Mg3CdZn3O7 in R3m; LDA; calculated maximum gap around the Fermi energy: 0.557 eV; calculated HOMO-LUMO energy gap ΔE$_{HL}$: 0.557 eV
Ca$_6$Mg$_2$N (calcium magnesium nitride) in Fm$\bar{3}$m, cubic; PET-OMat-S (machine-learned potential); longitudinal wave velocity of the polycrystalline aggregate: 4.702 km s⁻¹; polycrystalline transverse sound velocity: 2.415 km s⁻¹; Debye temperature from elastic wave velocities: 257.5 K
K3PdH5 in P4/mbm, neutral H vacancy (1-fold site), 36-atom cell, from the pure elements; HSE06; E$_{form}$: 1.20 eV
SrCa8Sb6 in R-3, neutral Ar interstitial, 30-atom cell; HSE06; max. displacement of host atoms: 0.067 Å
Ba$_2$MgAs$_2$ (barium magnesium arsenide) in Cmc2$_1$, orthorhombic, (100) facet, t$_{film}$ = 6.8 Å; HSE12s; conduction band minimum below the vacuum level: 2.96 eV
In3Al2N5 in R-3m, neutral In vacancy (site 1 of 2), 40-atom cell; TM; net spin magnetic moment per cell: 2.991 μ_B; maximum site-projected spin moment: 0.312 μ_B
Au-Cu-In-Sn compound Au$_6$CuInSn$_8$ in P$\bar{3}$m1, trigonal, Al$_{Sn}$ (site 2 of 4), 1 out of 24; MACE-MPA-0 (machine-learned potential); substitution energy: -0.08 eV
Hf$_5$Si$_3$ (hafnium silicide) in P6$_3$/mcm, hexagonal, Sb$_{Hf}$ (15-fold site), 1 out of 20; r2SCAN+SOC; DOS near E$_F$ (about ±0.4 eV): 0.536 states/eV per atom
Ru$_2$Al$_3$ in I4/mmm, Bi atom occupying an Al lattice site (next to 6 Al and 8 Ru), substituted fraction x = 1/15; r2SCAN; substitution energy: 3.01 eV
K$_2$NaIrH$_6$ (potassium sodium iridium hydride) in Fm$\bar{3}$m, cubic, Ti$_{Ir}$, 1 out of 4; LDA; net spin magnetic moment per cell: 1 μ_B; maximum site-projected spin moment: 0.695 μ_B
Ag$_3$NbSe$_2$Te$_2$ in Cmm2, orthorhombic, neutral Nb$_{Te}$, periodic cell with 32 atoms; r2SCAN; mean outward displacement of first-shell atoms from the defect site: -0.595 Å; max. displacement of host atoms: 1.770 Å
V-Mo-Ir compound V$_4$MoIr$_5$ in P4/mmm, tetragonal, (101) facet, t$_{film}$ = 10.8 Å; r2SCAN; average nearest-neighbour interatomic distance: 2.529 Å; distance between the top and bottom atomic planes of the slab: 9.936 Å; minimum nearest-neighbour distance: 2.390 Å
Au-In compound AuIn$_2$ in Fm$\bar{3}$m, cubic, Ir$_{In}$, 1 out of 16; r2SCAN (remark: doubtful); DOS near E$_F$ (about ±0.4 eV): 0.384 states/eV per atom
V-Co-Al compound VCo$_4$Al$_5$ in P4/mmm, tetragonal, (110) facet, t$_{film}$ = 7.9 Å; PBEsol; surface energy γ: 2.34 J/m^2
AgCuHgSnTe$_4$ in I$\bar{4}$, tetragonal, Mg$_{Cu}$, 1 out of 5; r2SCAN+rVV10; calculated HOMO-LUMO energy gap ΔE$_{HL}$: 0.000 eV
Sr$_6$S$_5$Se in C2/m, monoclinic, (010) facet, t$_{film}$ = 6.4 Å; r2SCAN+rVV10; conduction band minimum below the vacuum level: 2.18 eV
Na2AuCoO4 in Amm2, (010) surface, 9.0 Å film; PBEsol (remark: not the ground state); surface energy γ: 0.24 J/m^2
Ta-Ru-Rh-Ga compound TaRuRhGa in I$\bar{4}$m2, tetragonal, (100) facet, t$_{film}$ = 8.2 Å; HISS; calculated energy gap: 0.00 eV
ordered Hf$_{0.75}$Ti$_{0.25}$S$_{1.25}$Se$_{0.75}$, two-dimensional crystal; PBEsol; VBM depth below vacuum: 5.71 eV
CsICl$_6$ in R$\bar{3}$m, rhombohedral; PBEsol; average volume per atom: 31.7 A^3/atom
ScHf$_2$NiCu$_2$Al$_3$ in Amm2, orthorhombic; MACE-MPA-0 (machine-learned potential); Hill shear modulus: 57.60 GPa; VRH Young's modulus: 147.8 GPa; VRH Poisson's ratio: 0.283; longitudinal wave velocity of the polycrystalline aggregate: 5.011 km s⁻¹; polycrystalline transverse sound velocity: 2.756 km s⁻¹; Debye temperature from elastic wave velocities: 360.9 K
Fe5Co3Pt8 in Pm, neutral Co-on-Fe antisite (site 4 of 5), 32-atom cell; PBEsol; DOS near E$_F$ (about ±0.4 eV): 0.919 states/eV per atom; spin polarisation of the electronic states near the Fermi level: -46.57 %; net spin magnetic moment per cell: 45.26 μ_B; maximum site-projected spin moment: 3.035 μ_B
Sr$_2$Pt$_4$Ga$_3$Sb (strontium platinum gallium antimonide) in P$\bar{4}$m2, tetragonal; r2SCAN+rVV10; DOS near E$_F$ (about ±0.4 eV): 0.385 states/eV per atom
Mg-Mn-Rh compound MgMn$_2$Rh$_3$ in P4/mmm, tetragonal, Sn$_{Mg}$, 1 out of 4; HSE06; DOS near E$_F$ (about ±0.4 eV): 0.526 states/eV per atom; spin polarisation of the electronic states near the Fermi level: 28.05 %; net spin magnetic moment per cell: 39 μ_B; maximum site-projected spin moment: 4.223 μ_B
Ba2DyNbO6 in Fm-3m, Cl substituting for O, 8.33% Cl; TASK; DOS near E$_F$ (about ±0.4 eV): 0.467 states/eV per atom; spin polarisation of the electronic states near the Fermi level: -90.25 %; net spin magnetic moment per cell: 9.004 μ_B; maximum site-projected spin moment: 4.638 μ_B
Ba2Mg2PbGe in Imma; HSE06; calculated energy gap: 0.00 eV
Ga$_2$AlNAs$_2$ in P3m1, trigonal, C$_{N}$ (next to 1 Al), x_C = 12.5%; r2SCAN-L; DOS near E$_F$ (about ±0.4 eV): 0.109 states/eV per atom
iron metagermanate clinopyroxene; vdW-DF; DOS near E$_F$ (about ±0.4 eV): 0.377 states/eV per atom; spin polarisation of the electronic states near the Fermi level: -98.24 %; maximum site-projected spin moment: 3.591 μ_B
barium nickelate in P6$_3$mc, hexagonal, Si$_{Ni}$, 1 out of 6; r2SCAN (remark: doubtful); calculated maximum gap around the Fermi energy: 1.759 eV; calculated HOMO-LUMO energy gap ΔE$_{HL}$: 1.759 eV
cadmium oxide in Pm$\bar{3}$n, cubic; N12; calculated energy gap: 0.58 eV; vs measured: CdO (phase not stated): band gap = 0.84 eV (indirect)
Nb$_2$Te (niobium telluride) in P4/nmm, tetragonal, I$_{Te}$, 1 out of 8; PET-OMat-S (machine-learned potential) (remark: doubtful: it includes the strain energy of another functional's geometry); substitution energy: 0.73 eV
CoSe in R-3m, sheet, 4 layers; HSE06; DOS near E$_F$ (about ±0.2 eV): 0.566 states/eV per atom